RPBE on r²SCAN geometries run on substitutional bismuth on an nickel site in a-Ni50Ta50, average over sites (remark: not checked against measurements; a learned potential made the glass; only 2 sites gave a value; sites were chosen for an easy hop of the host's atom) finished: dopant–vacancy pair binding energy, adjacent Ni vacancy, positive if attractive = 0.66 eV
r²SCAN run on substitutional silicon on an nickel site in a-Ni55W45, average over sites (remark: not checked against measurements; a learned potential made the glass; only 2 sites gave a value; sites were chosen for an easy hop of the host's atom) finished: dopant–vacancy pair binding energy, adjacent Ni vacancy, positive if attractive = 0.08 eV, energy barrier for hopping into an adjacent Ni vacancy = 1.21 eV
r²SCAN run on substitutional titanium on an nickel site in a-Ni55W45, average over sites (remark: not checked against measurements; a learned potential made the glass; only 2 sites gave a value; sites were chosen for an easy hop of the host's atom) finished: dopant–vacancy pair binding energy, adjacent Ni vacancy, positive if attractive = 0.02 eV
RPBE on r²SCAN geometries run on substitutional lithium on an nickel site in a-Ni55W45, average over sites (remark: not checked against measurements; a learned potential made the glass; only 1 site gave a value; sites were chosen for an easy hop of the host's atom) finished: dopant–vacancy pair binding energy, adjacent Ni vacancy, positive if attractive = -0.34 eV